With DFT-r2SCAN, we obtain for chlorine diffusing along a symmetric Σ3 (112)[1-10] tilt boundary in FCC rhodium (remark: this method missed its lab check) a migration barrier of the pair of substitutional Cl and a vacancy on Rh sites (along [1-10]) of 1.54 eV, a migration barrier of the pair of substitutional Cl and a vacancy on Rh sites (along [11-1]) of 1.56 eV and a migration barrier of the Cl interstitial or interstitialcy (along [1-10]) of 0.44 eV.